Relaxed structures from a DFT study of Sn on In's site near the interface of amorphous HfO2 on amorphous In3GaZn2O8

They can include metastable forms and reference structures, such as a clean host or a free molecule. Learned potentials proposed many of the starting structures, and made any amorphous part.

A periodic cell (Ga20Hf80In59O320SnZn40, charge +1), relaxed in HSE06:
520
Lattice="11 11 0 -11 11 0 0 0 26.6804" pbc="T T T"
O 4.346 5.795 0.329
In 1.706 9.261 0.271
O 4.367 16.781 0.321
In 1.725 20.235 0.264
O -5.949 11.042 0.535
O 5.052 11.035 0.528
O -7.516 8.287 0.723
O 3.465 8.303 0.718
Ga 0.842 15.081 0.736
Ga 0.842 4.079 0.763
O -0.463 5.421 0.937
In -1.332 12.775 0.923
O -0.498 16.384 0.897
In -1.358 1.827 0.959
Zn -5.941 12.894 1.113
Zn 5.118 12.892 1.096
O 0.416 18.767 1.123
O 0.375 7.845 1.152
O -3.962 5.3 1.436
Zn -4.099 7.382 1.413
Zn 6.914 7.427 1.439
O -3.966 16.323 1.425
O -3.561 9.68 1.467
O 7.439 9.666 1.479
O -2.152 7.357 1.563
O -2.126 18.351 1.618
In -1.394 9.401 1.799
In -1.38 20.4 1.789
O 0.619 2.587 1.923
O 0.698 10.285 1.911
In -9.09 11.935 1.931
In 1.949 11.977 1.864
O 1.981 16.085 1.906
O 0.704 21.201 1.902
O 1.945 5.079 1.973
In -6.132 9.526 1.953
In 4.841 9.533 1.955
O 0.633 13.67 2.01
In 3.652 6.541 2.1
In 3.677 17.543 2.095
Zn -3.79 11.435 2.259
Zn 7.225 11.407 2.321
In -2.11 16.27 2.324
In -2.095 5.283 2.363
Ga 0.723 6.473 2.399
O -7.43 13.153 2.448
O 3.583 13.17 2.419
Zn -5.097 15.15 2.398
Ga 0.754 17.436 2.385
O -1.767 11.442 2.482
O 9.246 11.408 2.492
O -4.506 13.326 2.479
O 6.461 13.292 2.522
Zn 5.953 15.14 2.479
O -1.812 3.217 2.767
O -5.613 7.634 2.76
O 5.369 7.643 2.757
O -7.883 10.401 2.921
O 3.101 10.439 2.915
O -1.77 14.234 2.885
Zn 3.02 14.84 3.213
Zn 3.023 3.827 3.272
O 2.112 7.379 3.254
O 2.112 18.341 3.277
O 4.606 5.052 3.44
O 4.595 16.044 3.45
O -5.228 10.733 3.537
O 5.755 10.718 3.548
O -0.425 16.77 3.639
O -0.518 6.021 3.663
In 1.518 9.267 3.675
In 1.534 20.242 3.689
Zn 4.201 11.86 3.848
O -0.76 9.146 3.887
Zn -6.809 11.832 3.863
O -0.752 20.055 3.878
In 0.011 3.318 4.008
Zn -3.278 13.439 3.992
Zn 7.791 13.443 3.976
Sn -0.03 14.475 4.021
O -3.116 5.637 4.241
O 0.65 1.252 4.316
O -3.042 16.66 4.25
O 0.495 12.519 4.422
In 9.927 11.091 4.532
In -1.093 11.158 4.534
In -5.237 6.595 4.665
In 5.724 6.612 4.665
In -1.78 7.416 4.672
O 1.79 15.051 4.684
In -1.793 18.382 4.661
O 1.845 3.993 4.754
O -3.735 8.118 4.867
O 7.248 8.109 4.863
O 7.997 11.675 4.942
O -3.022 11.699 4.965
In 6.602 9.947 5.325
In -4.388 9.956 5.318
O -7.553 12.311 5.517
O 3.4 12.32 5.49
O -1.202 3.673 5.63
O -1.136 14.743 5.639
O 3.797 6.917 5.667
O -9.179 9.301 5.739
O 1.813 9.317 5.723
O -3.905 14.121 5.711
O 7.064 14.099 5.678
O 3.813 17.92 5.664
Ga -2.912 4.659 5.847
Ga -2.924 15.693 5.873
In 2.581 5.259 6.222
In 2.593 16.287 6.21
O -4.695 5.52 6.348
O -6.28 9.716 6.311
O 4.699 9.722 6.301
In -9.492 12.073 6.263
In 1.483 12.132 6.29
O -4.68 16.546 6.338
Ga -7.669 8.481 6.514
Ga 3.312 8.482 6.501
O -0.365 11.016 6.528
O 10.619 10.993 6.533
O -1.108 18.878 6.537
O -1.111 7.915 6.554
Ga -6.758 11.406 6.926
Ga 4.214 11.414 6.898
Zn -5.493 14.604 6.889
Zn 5.501 14.602 6.862
Zn 0.303 9.159 6.982
In -3.398 12.424 6.994
In 7.6 12.425 6.955
Zn 0.295 20.139 6.982
O -3.587 10.36 7.208
O 7.41 10.361 7.202
O -2.193 5.295 7.447
O -5.455 12.586 7.397
O 5.534 12.573 7.375
O 3.841 4.291 7.493
O 1.003 5.49 7.486
O 3.81 15.248 7.463
O -2.185 16.289 7.468
O 1.016 16.511 7.472
In -0.437 3.947 7.662
In -0.419 14.975 7.71
O 0.832 2.219 7.915
Ga -1.852 7.024 7.94
O -8.281 11.258 7.917
O 2.707 11.28 7.913
O 0.835 13.254 7.948
Ga -1.866 18.03 7.945
O -1.936 2.297 8.063
O -1.914 13.318 8.054
Zn -4.635 6.045 8.171
O 2.776 8.114 8.226
Zn -4.673 17.069 8.17
O 2.8 19.102 8.238
In -0.721 11.566 8.58
In 10.281 11.559 8.57
O -3.465 7.537 8.735
O 7.524 7.549 8.729
O -4.674 15.098 8.803
O 6.32 15.073 8.793
O 0.455 9.76 8.867
O 0.458 20.745 8.862
Zn 1.461 6.708 8.976
Zn 1.465 17.717 8.983
In -3.981 9.629 9.084
In 7.013 9.655 9.087
O -0.596 7.007 9.289
O -0.602 18.006 9.287
Zn -5.583 12.32 9.426
Zn 5.402 12.315 9.4
Zn -8.888 12.917 9.363
Zn 2.113 12.924 9.384
In -8.405 9.766 9.535
In 2.599 9.773 9.532
In 4.288 15.46 9.521
In 4.292 4.463 9.55
O -5.977 10.389 9.567
O 4.998 10.385 9.57
In -2.993 3.351 9.743
O -1.985 10.039 9.734
O 9.02 10.032 9.73
O 7.273 12.247 9.71
O -3.708 12.284 9.7
In -2.987 14.375 9.75
O -0.979 4.22 9.784
O -5.743 6.404 9.824
O 5.25 6.423 9.83
O -0.972 15.231 9.804
O -7.028 13.451 9.878
O 3.974 13.455 9.884
O 2.645 5.649 10.246
O 2.648 16.64 10.24
Ga -0.512 8.79 10.261
Ga -0.514 19.791 10.262
O -0.592 1.183 10.52
O -0.593 12.192 10.526
O 1.317 8.032 10.708
O -8.697 11.433 10.741
O 2.305 11.436 10.747
O 1.312 19.022 10.708
Ga -1.211 5.889 10.775
Ga -1.21 16.901 10.789
In -4.008 7.033 10.99
In 6.988 7.046 10.988
In 3.757 7.169 11.148
In 3.768 18.16 11.138
O 1.636 2.951 11.18
O -3.002 5.251 11.158
O -4.37 9.049 11.153
O 6.631 9.064 11.151
In -2.504 11.586 11.244
In 8.499 11.574 11.244
O 1.634 13.952 11.191
O -3.003 16.264 11.164
O -1.849 7.649 11.319
O -1.85 18.656 11.323
O -7.434 9.131 11.519
O 3.562 9.139 11.537
Ga -5.845 10.116 11.534
Ga 5.15 10.122 11.537
In -0.404 3.015 11.576
In -0.403 14.018 11.598
O -2.501 2.693 11.76
Zn -10.255 11.374 11.849
O -2.499 13.705 11.768
Zn 0.744 11.374 11.85
In -7.448 12.909 11.918
In 3.559 12.913 11.927
O 4.035 4.061 12.1
In 2.019 4.77 12.103
O -0.214 9.677 12.082
O 4.031 15.056 12.116
In 2.023 15.771 12.107
O -0.208 20.675 12.083
O -0.138 5.216 12.162
O -5.582 11.875 12.205
O 5.418 11.875 12.217
O -0.135 16.225 12.171
O -5.601 6.737 12.545
O 5.398 6.74 12.546
In 1.307 8.314 12.785
In 1.311 19.309 12.784
Zn -2.961 4.196 12.904
Zn -2.964 15.207 12.909
O -2.96 10.693 13.013
O 8.051 10.691 13.021
In -1.895 8.791 13.075
In -1.888 19.791 13.084
O -0.176 1.513 13.158
O 2.591 6.587 13.159
O -0.178 12.508 13.164
O 2.596 17.587 13.158
Ga 4.962 5.087 13.271
Ga 4.964 16.086 13.275
O -8.383 12.006 13.562
O 2.618 12.006 13.566
O -5.804 9.854 13.664
O 5.2 9.853 13.67
O -4.619 15.089 13.8
O 6.386 15.089 13.8
O -0.314 7.481 13.852
O -0.311 18.482 13.858
O 1.232 3.931 13.95
Zn -5.136 8.047 13.977
Zn 5.866 8.045 13.98
O 1.226 14.929 13.952
O -3.277 7.741 14.099
O 7.725 7.737 14.099
Hf -4.642 11.412 14.207
Hf 6.36 11.411 14.21
Zn -7.632 10.367 14.333
Zn 3.372 10.365 14.331
O -1.811 4.591 14.415
Hf -0.036 5.573 14.369
O -1.811 15.592 14.419
Hf -0.035 16.574 14.374
O 2.23 8.765 14.647
O 2.232 19.764 14.646
Hf 1.194 2.032 14.684
Zn -1.207 11.736 14.711
Zn 9.792 11.738 14.704
Hf 1.195 13.029 14.688
O 4.314 5.301 15.007
O 4.317 16.303 15.012
O -5.79 12.924 15.096
O 5.213 12.924 15.098
Hf 3.13 6.998 15.344
Hf 3.132 17.999 15.347
O -10.503 10.956 15.395
O 0.498 10.956 15.397
O -2.925 11.451 15.384
O 8.078 11.453 15.387
Zn -2.713 6.721 15.572
Zn -2.714 17.719 15.576
O -0.552 2.447 15.665
O -6.109 7.98 15.673
O 4.891 7.977 15.674
O -0.553 13.446 15.668
O 1.48 5.916 15.815
Hf -5.179 14.898 15.774
Hf 5.825 14.898 15.774
O 1.482 16.915 15.817
O -5.133 10.767 16.184
O 5.869 10.765 16.186
O -8.534 13.377 16.233
O 2.466 13.38 16.234
O -0.995 5.951 16.251
O -7.877 10.717 16.291
O 3.125 10.717 16.29
O -0.995 16.951 16.255
Hf -1.744 3.868 16.438
O -4.043 5.449 16.389
O -3.516 13.808 16.388
O 7.486 13.809 16.39
Hf -1.746 14.866 16.44
O -4.046 16.448 16.391
Hf -9.627 9.743 16.68
Hf 1.376 9.74 16.678
Hf -6.656 12.213 16.847
Hf 4.346 12.213 16.847
O -3.358 7.94 17.068
O 7.643 7.939 17.07
Hf -5.187 8.936 17.201
Hf 5.814 8.936 17.201
O 2.485 7.829 17.261
Hf -3.215 11.92 17.314
Hf 7.787 11.921 17.316
O -6.333 14.394 17.345
O 4.67 14.393 17.345
O 2.483 18.831 17.261
O -0.202 8.293 17.384
O -0.202 19.294 17.386
O 0.142 4.121 17.599
Hf 0.647 6.419 17.639
O 0.141 15.121 17.602
Hf 0.646 17.42 17.64
O -1.529 10.693 17.669
O 9.473 10.692 17.673
Hf 2.02 3.32 17.911
Hf 2.02 14.321 17.912
O -1.75 2.086 18.247
O -2.36 4.662 18.222
O -1.752 13.087 18.244
O -2.363 15.662 18.224
Hf -1.956 8.815 18.344
O -5.054 12.274 18.326
O 5.948 12.273 18.326
Hf -1.956 19.816 18.347
Hf -3.915 6.026 18.352
O -5.688 7.395 18.434
O 5.312 7.393 18.433
Hf -3.918 17.026 18.355
O -6.501 9.899 18.53
O 4.5 9.898 18.53
O -3.777 10.029 18.523
O 7.224 10.027 18.525
O -9.709 10.682 18.479
O 1.292 10.68 18.476
O 2.186 5.188 18.711
O -7.635 12.895 18.682
O 3.366 12.895 18.68
O 2.185 16.19 18.711
O 0.9 2.145 19.13
O 0.901 13.143 19.129
Hf -0.512 0.576 19.232
Hf -0.512 11.575 19.227
O -5.016 15.812 19.337
O 5.986 15.812 19.334
Hf -0.942 3.687 19.434
Hf -7.37 8.154 19.399
Hf 3.63 8.152 19.397
Hf -5.757 13.999 19.447
Hf 5.247 13.998 19.444
Hf -0.945 14.688 19.434
O -0.304 5.888 19.509
O -2.646 7.196 19.5
O -0.306 16.891 19.51
O -2.649 18.195 19.504
O 1.518 7.733 19.758
O 1.519 18.735 19.762
O -0.977 9.498 20
Hf -5.102 10.704 20.03
Hf 5.902 10.701 20.032
O -0.977 20.497 20.003
Hf -8.5 11.687 20.093
Hf 2.502 11.684 20.087
O -4.173 13.443 20.517
O 6.829 13.442 20.517
Hf 1.539 5.791 20.635
Hf 1.539 16.794 20.634
O -1.165 1.954 20.708
O -2.275 4.51 20.739
O 3.635 6.567 20.663
O 2.723 9.725 20.749
O -6.482 12.042 20.73
O 4.52 12.041 20.725
O -1.165 12.953 20.704
O -2.273 15.51 20.744
O 3.636 17.565 20.66
O -8.278 9.728 20.753
O -5.927 9.034 20.911
O 5.075 9.031 20.907
O 0.493 4.003 21.039
O -10.359 11.2 21.007
O 0.642 11.198 21.001
O 0.494 15.003 21.035
Hf -1.687 6.351 21.136
Hf -1.688 17.354 21.138
Hf 0.716 9.084 21.189
O -6.691 14.693 21.159
O 4.307 14.692 21.153
Hf 0.713 20.088 21.195
O -3.68 10.642 21.388
O 7.323 10.638 21.392
O -8.693 12.935 21.724
O 2.309 12.931 21.718
O 0.118 6.99 21.884
O 0.116 17.99 21.888
Hf -3.514 14.495 21.995
Hf 7.495 14.49 21.996
Hf 0.324 2.159 22.079
O -2.949 7.613 22.1
Hf 0.326 13.159 22.066
O -2.943 18.617 22.11
Hf 4.4 5.496 22.232
Hf 4.403 16.494 22.228
O -4.579 5.213 22.392
O -4.581 16.22 22.395
O 2.266 5.641 22.538
O 2.268 16.64 22.537
Hf 3.91 9.146 22.595
Hf -7.093 9.15 22.599
Hf 4.166 13.152 22.645
Hf -2.786 9.525 22.662
Hf 8.22 9.531 22.673
Hf -6.843 13.155 22.657
O 1.969 8.571 22.828
O -0.77 9.401 22.799
O 1.969 19.571 22.831
O -0.765 20.413 22.806
O -2.127 5.37 23.085
O -6.786 11.044 23.128
O 4.228 11.04 23.117
O -2.132 16.367 23.092
O -2.098 2.622 23.284
O -6.207 7.378 23.278
O 4.804 7.381 23.278
O -4.801 13.368 23.27
O 6.203 13.365 23.265
O -2.107 13.628 23.283
O 4.045 4.055 23.645
O 4.044 15.053 23.64
O 0.609 0.685 23.73
O 0.601 11.678 23.712
O 0.431 3.255 23.826
Hf -3.717 6.585 23.799
Hf 1.358 6.871 23.82
O 0.423 14.252 23.823
Hf -3.724 17.594 23.803
Hf 1.363 17.87 23.818
O -2.374 10.916 24.247
O -3.712 8.648 24.266
O 7.296 8.65 24.277
O 8.629 10.917 24.262
O 3.213 12.822 24.547
Hf -1.271 4.222 24.554
O -7.783 12.832 24.573
Hf -1.282 15.221 24.552
Hf -0.478 10.246 24.676
Hf -3.455 12.706 24.669
Hf 7.547 12.713 24.678
Hf -0.474 21.26 24.692
O 3.758 9.217 24.849
O -0.053 5.92 24.918
O -7.246 9.211 24.855
O -4.853 11.199 24.947
O 6.154 11.198 24.943
O -0.052 16.914 24.91
O -5.225 5.812 24.998
O 5.769 5.818 25.006
O 2.822 6.317 25.047
O 2.819 17.311 25.053
O 0.599 8.513 25.249
Hf 1.189 12.903 25.233
O 0.594 19.509 25.25
Hf 1.178 1.914 25.265
Hf -6.863 11.126 25.268
Hf 4.151 11.127 25.255
O -2.949 3.516 25.491
O -2.571 6.262 25.49
O -2.943 14.502 25.504
O -2.572 17.252 25.495
Hf 3.853 4.357 25.608
Hf -6.495 7.398 25.579
Hf 4.501 7.409 25.588
Hf 3.861 15.346 25.604
Hf -3.69 9.893 26.068
Hf 7.311 9.903 26.081
O -0.146 0.586 26.2
O -0.396 3.141 26.225
O -1.689 9.163 26.214
O -0.122 11.567 26.191
O -0.383 14.105 26.234
O -1.689 20.15 26.233
O 2.173 3.521 26.288
Zn -4.234 4.691 26.311
O 2.181 14.492 26.286
Zn -4.227 15.699 26.297
Hf -0.966 7.122 26.365
O -5.729 14.221 26.434
O 5.282 14.187 26.382
Hf -0.955 18.114 26.355
O -8.615 11.292 26.513
O 2.394 11.306 26.499
O -4.953 8.318 26.564
O 6.048 8.321 26.567
O -3.035 11.962 26.628
O 7.959 11.97 26.639
